First-principles data

compound  symmetry  system  functional  remark  substitution energy E_sub [eV]
hexagonal TaB₂  -  B-site Te (Te_B), 1/16 substitution  SG4  -  10.6
Nb14MoIn  P4/mmm  V substituting for Nb (site 2 of 5), 1 in 28  r2SCAN+rVV10  -  0.4
ScAg₂Sb  P4/mmm  Sc-site Ta (Ta_Sc), 1/8 substitution  r2SCAN  doubtful  2.8
CaMo6Se8  R-3  P substituting for Se (next to 1 Ca and 3 Mo), 1 in 16  N12  -  1.1
Pt₃NiAl₅  P3m1  Al-site Ga (Ga_Al) (site 4 of 5), 1/20 substitution  r2SCAN  -  0.5
Ni₅Sb₂  P-1  Sb-site Bi (Bi_Sb) (10-fold site), 1/8 substitution  HSE06  -  1.1
Zr3Cr8Al  P3m1  W substituting for Zr (next to 12 Cr and 4 Zr), 1 in 9  optB88-vdW  doubtful: it includes the strain energy of another functional's geometry  0.3
CdHg₃Se₄  Pmn2₁  Se-site Te (Te_Se) (site 1 of 3), 1/16 substitution  r2SCAN  -  0.2
Ba₃Sr  P-6m2  Ba-site La (La_Ba) (next to 12 Ba), 1/27 substitution  PET-MAD-S 1.6 (machine-learned potential)  -  0.7
Ag₂ZnSiO₄  Pc  Zn-site As (As_Zn), 1/4 substitution  r2SCAN  -  2.9
cubic TiAl₃  -  Ti-site Ta (Ta_Ti), 1/8 substitution  HSE06  doubtful  0.8
CsCl-type IrAl  -  Ir-site vanadium, 1/16 substitution  r2SCAN  -  0.9
Ru2Cl5I  Amm2  Pt substituting for Ru, 1 in 8  PET-OMat-S (machine-learned potential)  doubtful: it includes the strain energy of another functional's geometry  1.0
VW  Pm-3m  vanadium-site Zr (Zr_V), 1/16 substitution  r2SCAN+SOC  -  1.6
Na3InCl6  R3  Hg substituting for Na (site 3 of 3), 1 in 9  r2SCAN  -  4.0
Pd₁₂AgSn₃  P4/mmm  Sn-site In (In_Sn) (site 1 of 2), 1/6 substitution  r2SCAN  -  0.0
SiP₂O₇  P2₁/c  Si-site In (In_Si), 1/4 substitution  r2SCAN+D3(BJ)  -  5.6
Ga₃AlN₂P₂  P3m1  N-site O (O_N) (next to 1 Al and 3 Ga), 1/8 substitution  SevenNet-0+D3(BJ) (machine-learned potential)  -  -2.3
Sn₅O₆  P2₁/c  O-site F (F_O) (site 2 of 3), 1/24 substitution  r2SCAN+rVV10  -  0.3
Sc₂TeSe  R3m  Te-site P (P_Te), 1/7 substitution  PBEsol  -  -0.1
Y₈GaSe₄S₃  R-3m  Se-site I (I_Se) (site 2 of 2), 1/8 substitution  LDA  doubtful: it includes the strain energy of another functional's geometry  1.8
TiRh₅  Cmmm  Ti-site Zr (Zr_Ti), 1/6 substitution  HSE06  -  -0.1
AuAg₂Sn  P4/mmm  Sn-site Cd (Cd_Sn), 1/8 substitution  PET-MAD-S 1.6 (machine-learned potential)  -  -0.4
WAlO₄  C2/m  W-site Hf (Hf_W), 1/8 substitution  r2SCAN  -  -3.5
Ge₃SiC  Cm  C-site N (N_C) (next to 3 Ge and 1 Si), 1/6 substitution  LDA  doubtful: it includes the strain energy of another functional's geometry  -1.1
TiMoTe4  P-3m1  Bi substituting for Te (site 1 of 4), 1 in 24  r2SCAN-L  doubtful: it includes the strain energy of another functional's geometry  1.6
Zn₃Ga₂Se₆  R3  Se-site S (S_Se) (site 1 of 4), 1/18 substitution  HSE06  doubtful: it includes the strain energy of another functional's geometry  -0.1
K2CdO2  Pbcn  Ca substituting for K, 1 in 16  r2SCAN  -  -1.4
TaAs  I4₁md  Ta-site Ca (Ca_Ta), 1/18 substitution  r2SCAN+D3(BJ)-ATM+SOC  doubtful: it includes the strain energy of another functional's geometry  1.1
Cd₂Hg₂SeTe₃  P-4m2  Hg-site Ga (Ga_Hg), 1/8 substitution  HSE06  doubtful: it includes the strain energy of another functional's geometry  0.4
Co₃Ag  P-6m2  Ag-site Mg (Mg_Ag), 1/9 substitution  PBEsol  doubtful  -1.0
chalcopyrite ZnGeP₂  I-42d  Ge-site Te (Te_Ge), 1/8 substitution  LDA  doubtful: it includes the strain energy of another functional's geometry  2.6